When the overall reaction Ti(C6H6)2(g) + 4 SiH2I2(g) = TiSi2(s) + 2 C6H6(g) + 2 SiI4(g) + 4 H2(g) is calculated with RPBE//rev-vdW-DF2 (remark: this method missed its lab check, putting depositions too far uphill), the ZPE-uncorrected reaction energy (electronic energies only) is -1.75 eV, the Gibbs free energy of reaction at 200 °C and 1 bar partial pressure of each gas is -3.10 eV, the Gibbs free energy of reaction at 300 °C and 1 bar partial pressure of each gas is -3.36 eV and the Gibbs free energy of reaction at 400 °C and 1 bar partial pressure of each gas is -3.62 eV. We ran r2SCAN+rVV10 on Ni_4 cluster on β-Si3N4(10-10) with 4.5 NH2 and 4.5 NH groups per nm² (energetically preferred 3D or upright adsorption geometry) (remark: an atom lies within the surface) and found that its minimum Ni-Ni interatomic distance in the cluster is 2.24 Å, its closest contact with a surface N atom is 1.97 Å, its net atomic charge summed over the cluster, Bader method is -0.09 e, its sum of the Hirshfeld spin moments of the cluster atoms is 3.8 μ_B and its cluster adhesion energy referenced to the unrelaxed gas-phase cluster in its supported shape (positive means bound) is 3.89 eV. We ran GGA-PBEsol on Mo replacing Si at the coincidence-lattice interface between Si-terminated CoSi2(111) and N-terminated TaN(0001) in the WC structure (A = 0.86 nm² per solute, coincidence lattice of 7:12 surface meshes, azimuthal rotation 10.9°, TaN strained by -2.2% and -2.2%) (remark: the same calculation in r2SCAN missed its lab check; an idealized interface, with no sites tried inside the TaN; a lower structure may exist; the clean interface may be only metastable; the conductor would break within itself first; the fracture surfaces are metastable) and found that its free-surface minus interface segregation energy per solute atom (Rice-Wang, negative = embrittling), with the solute on the TaN fracture surface is 0.22 eV. We ran ωB97X-D3(BJ) on the product complex of the gas-phase silylation MoCp2Cl2 + SiH4 → Mo(SiH3)CpCl2 + CpH (multiplicity = 1) and found that its Mo-C internuclear distance for the bond broken in going from reactants to products is 2.18 Å, its Mayer bond order of the Mo–C bond broken in the reaction is 2.56, its H-Si internuclear distance for the bond broken in going from reactants to products is 3.13 Å, its Mayer bond order of the H–Si bond broken in the reaction is 0.00, its separation of the molybdenum and silicon atoms between which the reaction forms a bond is 2.65 Å and its Mayer bond index of the Mo-Si bond that the reaction creates is 0.55. When SiI adsorbed on the Si-terminated NiSi2(111) surface precovered with 15.6 Si atoms/nm² (cell cross-section 1.15 nm^2) is calculated with rev-vdW-DF2 (remark: this method missed its lab check on clean surfaces; the surface itself rearranges), the formation energy w.r.t. SiH4(g) + HI(g) + H2(g) is -0.64 eV and the coverage-induced change in adsorption energy from the clean surface (positive if weaker) is 0.47 eV. When SiCH3 on the Al/Cu-terminated η2-CuAl(001) surface, with a the longest and b the shortest cell axis is calculated with optB88-vdW//rev-vdW-DF2 (remark: the same calculation in rev-vdW-DF2 missed its lab check), the formation energy w.r.t. CH4(g) + SiH4(g) + H2(g) is -0.26 eV. We ran optB88-vdW//rev-vdW-DF2 on Al(C2H5)2I* → Al(C2H5)2* + I*, Al/Cu-terminated θ-CuAl2(101) (remark: the same calculation in rev-vdW-DF2 missed its lab check; a bond is so stretched that an adsorbate may be little more than its pieces; no saddle was found on the path; the top lies below the separated reactants or products) and found that its barrier along the proposed path, relative to the adsorbed reactant is 0.00 eV. When Al_Ge–Al_Ge in argutite (germanium dioxide) (charge -1, spin 1/2, about Cs symmetry, nucleus: Al with 6 O at 1.84 to 1.97 Å, part of the defect, 1.97 Å from the atom with the most spin) is calculated with HSE06 (remark: the isotropic part lacks core polarization), the smallest-magnitude principal value of the ²⁷Al hyperfine tensor is -13.1 MHz, the ²⁷Al principal hyperfine constant A_ii (middle in magnitude) is -15.9 MHz and the largest-magnitude principal value of the ²⁷Al hyperfine tensor is -16.0 MHz. When an O atom (bonded to 3 In and 1 Ga; 2.74 Å from the defect) at an O vacancy holding one H (charge +1; as H on metal; the missing O was bonded to 4 In; nearest metals In at 2.0 Å, In at 2.2 Å, In at 2.3 Å, In at 2.6 Å and In at 3.6 Å) in amorphous indium gallium oxide with an atomic In:Ga ratio of 2:1 is calculated with r²SCAN (remark: such values missed their lab check; a learned potential made the glass), the NQCC C_Q for ¹⁷O is 2.91 MHz and the EFG asymmetry parameter η is 0.21. We ran r²SCAN on an O atom (bonded to 3 Zn; to 1 In and 3 Zn without the defect; 3.08 Å from the defect) at an O vacancy with one H 3.4 Å away (charge -1; as H on metal; the missing O was bonded to 1 Ga and 3 Zn; the metals nearest to the vacant site are Zn at 1.5 Å, Ga at 1.6 Å, Zn at 2.8 Å, Zn at 3.3 Å and Zn at 3.4 Å) in non-crystalline In–Ga–Zn oxide with [In]:[Ga]:[Zn] = 1:1:2 (remark: such values missed their lab check; a learned potential made the glass; metals trap two of the electrons, and in HSE06 such forms are almost never as stable as charge +1) and found that its NQCC C_Q for ¹⁷O is 4.67 MHz and its EFG asymmetry parameter η is 0.42. We ran r2SCAN+rVV10 on rescaled r2SCAN geometries on interstitial Cl in TaN (P-6m2) (Cl takes a site of N and pushes that atom out, under 1 bar each of HCl and H2, if no compound forms) (remark: not checked against measurements; the small cell strains the interstitial, raising its energy) and found that its log₁₀ solubility of Cl (Cl/host atomic ratio) at 100 °C is -140.7, its log₁₀ solubility of Cl (Cl/host atomic ratio) at 400 °C is -80.3 and its log₁₀ solubility of Cl (Cl/host atomic ratio) at 800 °C is -52.2. When Al on Si's site in ZrSiO4 (I41/amd) (net spin 1 μB at charge 0 and 0 μB at charge -1) is calculated with r2SCAN + one-dimensional multiphonon theory with HSE06 coupling (remark: the same atoms are lower as another defect; from an extrapolated curve; near or past the s-wave limit, so it only shows fast capture; such values missed their lab check badly, and real capture can be far faster), the direct multiphonon hole capture cross-section at 300 K, charge state -1 is 9.9e-14 cm².